Simulation summary

* OH-terminated α-cristobalite SiO2(101) with 4.9 single Si-OH groups per nm², band of the Si-O stretch of O bonded to Al and Si (mixed with the Al-O stretch of O bonded to Al and Si; one mode per cell) at the reacting site after the step Al-O-H* + HfCl4 → Al-O-HfCl3* + HCl (earlier: AlMe3 monomer binds at O-H and loses Me as CH4, then H2O replaces the grafted group's Me with OH, releasing CH4 (twice)), lateral cell size 1.6 nm²: rev-vdW-DF2 (remark: not checked against measurements; the product may have lower forms) surface-normal component of the infrared intensity per cell 140 km/mol
* amorphous In-Zn-O with In:Zn = 2:1, H atom (neighbours Zn at 1.60 Å (which has 3 O), Zn at 1.62 Å (3 O); nearest O at 2.44 and 2.69 Å) at an O vacancy holding two H (charge 0; as two H on metals; the missing O was bonded to 1 In and 2 Zn; nearest metals Zn at 2.0 Å, In at 2.1 Å, Zn at 2.3 Å, In at 3.4 Å and In at 3.4 Å): r2SCAN (remark: such values missed their lab check, which had only other elements; a learned potential made the glass) C_Q(²H) 0.064 MHz, electric-field-gradient (EFG) asymmetry η 0.73
* 4H-SiC [P63mc], Ga on Si's site next to interstitial C, in its lowest form at each charge: HSE06 (remark: not checked against measurements) lowest principal value of the force dipole tensor at defect charge q = 0 (positive when it dilates the crystal) 13.2 eV, second-largest principal component of the elastic dipole tensor for charge state 0 (positive if the defect expands the lattice) 16.9 eV, highest principal component of the elastic dipole tensor, P_max (charge state 0, positive for expansion of the host) 34.6 eV
* Mg substituting for Co at the coincidence interface of Si-terminated CoSi2(111) with Ta-terminated WC-type TaN(0001), one solute atom per 0.86 nm², matched at 7:12 surface cells, rotated by 10.9°, TaN strained by -2.2% and -2.2%: PBEsol (remark: not checked against measurements; an idealized interface, with no sites tried inside the TaN) segregation energy from its most stable form, off the lattice sites beside an empty Co site, in bulk CoSi2 (negative if bound) (most stable site) -1.53 eV
* inward diffusion of O at the stepped Rh(211) surface, the most weakly bound atom of an adsorbed layer of 5.6 O atoms/nm² (4 per cell), with the others left on the surface, from its most stable site on the surface to that up to 2.15 Å deep: RPBE on rescaled rev-vdW-DF2 geometries (remark: not checked against measurements) energy barrier for the entire pathway, neglecting zero-point vibrational energy 2.38 eV
* amorphous In-Ga-Zn oxide (In:Ga:Zn = 1:4:1), O atom (bonded to 3 In and 1 Ga at 1.83 to 2.48 Å), defect-free, quenched sample 4: LAK on r2SCAN geometries (remark: such values missed their lab check; a learned potential made the glass) ¹⁷O C_Q -2.47 MHz
* fcc Ir Σ7(321)[-111] symmetric tilt GB with Ti solute, solute concentration per unit boundary area: 1.21 nm⁻²: r2SCAN (remark: this method missed its lab check; the solute's site lies off the boundary plane) solute segregation energy from its most stable site in bulk Ir to the most favourable segregation site (negative for exothermic segregation) -0.03 eV
* aluminum arsenide (AlAs), arsenic vacancy defect (Vac_As), N↑ − N↓ equivalent to 0 μB at q = +3 and 1 μB at q = +2: r2SCAN (remark: one charge is never the lowest (negative U); this method missed its lab check) (+3/+2) triple donor level above the valence band 0.13 eV, (+3/+2) triple donor level below the conduction band 1.67 eV
* pristine Si(100) in the p(2×2) asymmetric-dimer structure, band of the Si-Cl stretch of Cl bonded to Si (2 modes per cell) at the reacting site after the step HfCl3* → HfCl2* + Cl* (earlier: HfCl4 dissociates at its bond to Cl), lateral cell size 1.2 nm²: r2SCAN+rVV10 (remark: not checked against measurements; the product may have lower forms) surface-normal component of the infrared intensity per cell 33 km/mol
* zinc-blende AlP [F-43m], Ag on Al's site: HSE06 max. stable charge state q 1 e, minimum stable charge q_min -2 e
* amorphous Ga-Zn-O with Ga:Zn = 2:1, O atom (bonded to 2 Ga and 2 Zn; 2.76 Å from the defect) at interstitial H (charge -1; as a hydroxyl; nearest metals Ga at 2.4 Å, Zn at 2.7 Å, Ga at 2.8 Å, Ga at 3.0 Å and Ga at 3.0 Å): r2SCAN (remark: not checked against measurements; a learned potential made the glass; metals trap two of the electrons; without the cell's charged background, about 0.2 eV higher per unit of positive charge; with the core hole its sign may differ) O 1s binding energy shift without final-state effects, relative to the O average in the defect-free film -0.10 eV, initial-state O 1s core-level binding energy shift relative to the same atom in the defect-free structure 0.08 eV
* aqueous reaction Si(OH)2(OSiH3)(CH2CH2CH2NH2) + H3PO4 → Si(OH)2(OP(O)(OH)2)(CH2CH2CH2NH2) + SiH3(OH), purely implicit solvation in pure water, undissociated molecules at 1 M: LC-ωPBE-D3(BJ)/SMD//B3LYP-D4 (remark: checked against only a few measurements) free energy of reaction ΔGr (T = 25 °C) -50.6 kJ/mol